## pristine TiN(100) against an amorphous SiO₂ surface carrying 4.1 OH groups per nm², initial uptake of bis(tert-butylimido)bis(dimethylamido)molybdenum after the inhibitor butylphosphonic acid (100 Pa; a layer with a one-molecule gap in each cell wherever it stays), precursor at 10 Pa
transition-state theory on rev-vdW-DF2//r2SCAN+rVV10 (no better than guessing on published processes) results
remark: this method missed its lab check on sticking probabilities; first steps on ideal surfaces, not a film's selectivity; one patch of a glass that a learned potential made; the slab has a lower form; this approach missed its lab check on selectivity; uptake on SiO2 is rough; uptake on TiN(100) may be too low
log10 of the uptake rate on TiN(100) over that on SiO₂ at 150 °C: -54.0
log10 of the uptake rate on TiN(100) over that on SiO₂ at 250 °C: -43.6
log10 of the uptake rate on TiN(100) over that on SiO₂ at 350 °C: -36.4